* BaPdCuP2 (I-4m2, no. 119): DFT-r2SCAN wavelength (dip in reflectance) 580 nm, reflectance (dip in reflectance) 40 %
* IrAsS (Pmn2_1, no. 31): DFT-r2SCAN mean Bader basin volume (Ir) 17.4 Å³, mean Bader basin volume (As) 16.1 Å³, mean Bader basin volume (S) 17.3 Å³
* CsNa2YCl6 (R3, no. 146): r²SCAN+rVV10 electron density of states mass 17 m_e, effective density of conduction states at 300 K 1.8e+21 per cm³, distance to the next conduction band 0.02 eV, hole mass 4.8 m_e, hole density of states mass 16 m_e, effective density of valence states at 300 K 1.6e+21 per cm³
* LiScOS (P2_1/c, no. 14): DFT-r2SCAN calculated least direct gap 3.31 eV